[HSE] HgZnSeTe [Pmn2₁, orthorhombic], +0.5% uniaxial strain along [100]: calculated lowest direct band-gap energy E_dir = 0.581 eV
[GW (G₀W₀@PBE)] Ca₂AgCuS₂F₂ [P4̄m2, tetragonal]: calculated lowest direct band-gap energy E_dir = 2.179 eV, 50th-percentile optical transition energy = 6.840 eV